| Crystal | Space group | Functional | Result |
|---|---|---|---|
| Na2LiAs2 | C2/m | r²SCAN | smallest arsenic–arsenic separation d_min 2.39 Å; nearest-neighbour bond length d(Li–As) 2.62 Å; nearest-neighbour bond length d(Na–As) 3.02 Å |
| Cs2H2Po | C2/c | HSE06 | calculated direct band gap 3.41 eV; calculated band gap with SOC 2.66 eV; calculated lowest direct bandgap including spin-orbit interaction 2.89 eV |
| trigonal LuH3 | - | r²SCAN | C_abs/V of a small sphere in water (400–700 nm) 4.8 μm²/μm³; C_abs/V of a small sphere in water (700–1350 nm) 0.05 μm²/μm³ |
| VPd9Sb2 | P4/mmm | r²SCAN | mean atomic volume 15.7 Å3/atom |